Task: estimate the r²SCAN result for Al2ZrN3 (P3m1).
Answer: formation energy from the elements -1.70 eV/atom

Task: estimate the r²SCANh result for Li3Mo4O5N3 (P63mc).
Answer: average volume per atom 9.7 Å^3/atom

Q: What does r²SCAN give for Cu4ZnO3 (R-3m)?
A: The net magnetization is 0.00 μB/atom.

Task: estimate the r²SCAN+U result for LuFe2CrO6 (R3).
Answer: shear elastic modulus 83 GPa and Young's modulus of elasticity 218 GPa

Task: estimate the r²SCAN result for Fe3SnSi (P4/nmm).
Answer: average volume per atom 14.2 Å^3/atom

Task: estimate the r²SCAN+U+rVV10 result for WOCl3 (P-421m).
Answer: calculated density 4.58 g/cm³ and energy relative to competing phases -19 meV per atom

Q: What does r²SCAN+rVV10 give for In5As4P (I-4)?
A: The formation energy from the elements is -0.36 eV/atom.

Task: estimate the HSE06 fit to orders result for CuFeO2 (cuprous ferrite) (I2_13) (transition: Curie).
Answer: θCW (HSE06, fit to magnetic configurations) -947 K